Calculated properties

r2SCAN meta-GGA run on SnHfSi2O8 (space group Imm2), using the SnGeSi2O8 cell parameters finished: hole conductivity effective mass (directional harmonic mean) = 1.508 m_0
PBEsol+D3(BJ) run on InGaSe2 (space group P3m1), uniaxial [11-20] strain of -1.5% finished: hole conductivity effective mass (directional harmonic mean) = 0.224 m_0, strain energy E_s = 1.214 meV per atom, applied uniaxial stress (σ > 0 for tension) = -1.079 GPa
DFT (PBEsol) run on TaVO5 (space group P2_1/m), +6.75% shear, axes [100] and [010] (remark: doubtful) finished: hole conductivity effective mass (directional harmonic mean) = 2.501 m_0
AM05 run on LaScAl2O6 (space group R32) finished: hole conductivity effective mass (directional harmonic mean) = 0.975 m_0
DFT (PBE) run on Zn4SSeTe2 (space group Pm), at 0.5 GPa finished: hole conductivity effective mass (directional harmonic mean) = 0.221 m_0
r2SCAN meta-GGA run on MgCdZn2O4 (space group Amm2), -1.6% uniaxial strain along [010] finished: hole conductivity effective mass (directional harmonic mean) = 0.685 m_0
DFT (PBE) run on HfSnTe4 (space group I-4), (001)-plane biaxial strain: +2.4% finished: hole conductivity effective mass (directional harmonic mean) = 0.547 m_0, strain energy E_s = 0.676 meV per atom, direction-averaged in-plane stress σ_ip (positive for tension) = 0.139 GPa
r2SCAN meta-GGA run on BaSrZrPbO6 (space group Pmmm) (remark: doubtful) finished: hole conductivity effective mass (directional harmonic mean) = 1.242 m_0
DFT (PBE) run on SiC (space group P3m1), uniaxial [0001] strain of +2% finished: hole conductivity effective mass (directional harmonic mean) = 0.619 m_0; vs lab value: unstrained SiC (4H, P63mc): hole mass = 1 m_e (density-of-states)
PBE+D3(BJ) run on Mg2Zn2STe3 (space group Pm), (001)-plane biaxial strain: +0.8% finished: hole conductivity effective mass (directional harmonic mean) = 0.291 m_0
revPBE+D3(BJ) run on CsPbCl2Br perovskite (space group P4/mmm) finished: hole conductivity effective mass (directional harmonic mean) = 0.210 m_0
LAK run on TiO2 (space group Fd-3m), (001)-plane biaxial strain: -1.2% (remark: doubtful) finished: hole conductivity effective mass (directional harmonic mean) = 1.380 m_0; vs lab value: unstrained TiO2 (anatase, I41/amd): hole mass = 0.8 m_e